monoclinic Ba2 Cu2 Hf1 Te5 (C2/m) was studied in r2SCAN, where its average volume per atom equals 30.6 Å^3/atom.
Within HSE06, tetragonal Cs1 Mg1 Sb1 (P4/nmm) is found to have a calculated minimum direct band gap of 1.42 eV and a calculated band-gap energy (incl. SOC) of 1.13 eV.